Task: estimate the GFN1-xTB (tight binding) result for an isolated sheet of WMo2S6 (in-plane εxx = εyy = +2.4%).
Answer: energy relative to the unstrained cell 12.40 meV/atom and mean in-plane stress, positive in tension 2.590 N/m

Q: What does LDA give for Si (I-43m) (+3.6% uniaxial strain along [001], other dimensions held)?
A: The energy relative to the unstrained cell is 13.10 meV/atom and the uniaxial stress, positive in tension is 5.326 GPa.

Task: estimate the GGA-PBE result for a sheet of Bi2ScIn3Sb2Te12 (+3% biaxial strain in its plane).
Answer: energy relative to the unstrained cell 11.26 meV/atom and mean in-plane stress, positive in tension 1.718 N/m

Q: What does MACE-MPA-0 (machine-learned potential) give for MoPt5 (Cm) ((001) plane strained biaxially by +2%)?
A: The energy relative to the unstrained cell is 8.071 meV/atom and the mean in-plane stress, positive in tension is 3.756 GPa.

Q: What does CHGNet 0.3.0 (machine-learned potential) give for SrCeO3 (P3m1) (+2.4% biaxial strain in the (0001) plane)?
A: The energy relative to the unstrained cell is 10.85 meV/atom and the mean in-plane stress, positive in tension is 4.332 GPa.

Q: What does GGA-PBE give for MgCdS2 (R-3m) (-0.8% uniaxial strain along [11-20])?
A: The energy relative to the unstrained cell is 0.460 meV/atom and the uniaxial stress, positive in tension is -0.857 GPa.

Q: What does PBE+D3(BJ) give for ordered Sn1.5Ge0.5C (I-4m2) (+1% uniaxial deformation along [110])?
A: The energy relative to the unstrained cell is 0.542 meV/atom and the uniaxial stress, positive in tension is 0.995 GPa.

Q: What does GGA-PBEsol give for Sc2TaNbO8 (I-4) (-3% biaxial strain in the (001) plane)?
A: The energy relative to the unstrained cell is 29.52 meV/atom and the mean in-plane stress, positive in tension is -15.45 GPa.

Q: What does GGA-PBEsol give for tetragonal lead titanate ((001) plane strained biaxially by +3%)?
A: The energy relative to the unstrained cell is 13.02 meV/atom.

Task: estimate the GGA-PBEsol result for HfZrTi2O8 (C222) (+1% uniaxial deformation along [010]).
Answer: energy relative to the unstrained cell 0.424 meV/atom and uniaxial stress, positive in tension 1.227 GPa

Task: estimate the GGA-PBEsol result for Sc2InN3 (C2/m) (sheared by +1.8% between the [010] and [001] axes).
Answer: energy relative to the unstrained cell 1.474 meV/atom and shear stress 2.243 GPa

Task: estimate the GGA-PBE result for zinc-blende indium phosphide (F-43m) ((001) plane strained biaxially by +2%).
Answer: energy relative to the unstrained cell 5.357 meV/atom and mean in-plane stress, positive in tension 1.584 GPa

Task: estimate the GGA-PBEsol result for InGaAl2O6 (R3) ((10-10) plane strained biaxially by -2.4%).
Answer: energy relative to the unstrained cell 14.14 meV/atom and mean in-plane stress, positive in tension -9.414 GPa

Q: What does SCAN give for CuAu-ordered Ga0.5Al0.5As ((001) plane strained biaxially by -1%)?
A: The energy relative to the unstrained cell is 1.825 meV/atom and the mean in-plane stress, positive in tension is -1.261 GPa.

Q: What does PET-OMat-S (machine-learned potential) give for MnFePd6 (P4/mmm) ((001) plane strained biaxially by +1.5%)?
A: The energy relative to the unstrained cell is 3.035 meV/atom and the mean in-plane stress, positive in tension is 2.105 GPa.

Q: What does CHGNet 0.3.0 (machine-learned potential) give for CoAl3 (Pm-3m) (+3% uniaxial strain along [111], other dimensions held)?
A: The energy relative to the unstrained cell is 6.139 meV/atom and the uniaxial stress, positive in tension is 4.209 GPa.

Task: estimate the SevenNet-0 (machine-learned potential) result for ordered Mg0.25Zn0.75O (Cm) (+3% strain along [001], no Poisson relaxation).
Answer: energy relative to the unstrained cell 6.350 meV/atom and uniaxial stress, positive in tension 5.440 GPa

Task: estimate the r²SCAN result for CSi9 (I-4) (sheared by +3% between the [100] and [001] axes).
Answer: energy relative to the unstrained cell 4.953 meV/atom and shear stress 2.997 GPa

Q: What does MACE-MPA-0 (machine-learned potential) give for NbZrO4 (P4/mmm) (+1.2% uniaxial deformation along [110])?
A: The energy relative to the unstrained cell is 2.234 meV/atom and the uniaxial stress, positive in tension is 5.404 GPa.

Q: What does r²SCAN give for ordered AlP0.5As0.5 (R3m) (-1.5% uniaxial deformation along [0001])?
A: The energy relative to the unstrained cell is 2.342 meV/atom and the uniaxial stress, positive in tension is -2.259 GPa.

Q: What does SevenNet-l3i5 (machine-learned potential) give for SnGeS3Se (P1) (+1.5% biaxial strain in the (001) plane)?
A: The energy relative to the unstrained cell is 0.498 meV/atom and the mean in-plane stress, positive in tension is 0.177 GPa.

Q: What does Stillinger-Weber (force field) give for zinc-blende gallium nitride (+0.5% uniaxial deformation along [111])?
A: The energy relative to the unstrained cell is 0.276 meV/atom and the uniaxial stress, positive in tension is 1.566 GPa.

Q: What does PBE+D3(BJ) give for ordered MoS1.5Se0.5 (P3m1) (-1.5% uniaxial deformation along [1-100])?
A: The energy relative to the unstrained cell is 2.668 meV/atom and the uniaxial stress, positive in tension is -3.221 GPa.

Q: What does GGA-PBE give for an isolated sheet of TiSnS4 (in-plane εxx = εyy = +1.2%)?
A: The energy relative to the unstrained cell is 2.638 meV/atom and the mean in-plane stress, positive in tension is 0.980 N/m.